## bare TiN (100) substrate, surface Ti atom (bonded to 5 N, and to O of the adsorbate; level with the adsorbate-free surface's top heavy atom) beside intact adsorbed N2O, coverage 0.86 per nm²
RPBE ΔSCF on r2SCAN+rVV10 geometries results
remark: its lab check passed, but had no case like this; its calibration, in a metal, may not carry over; at best metastable, as a reacted form is lower
core-level Ti 2p3/2 binding energy (from the Fermi level, calibrated to one measured line): 455.09 eV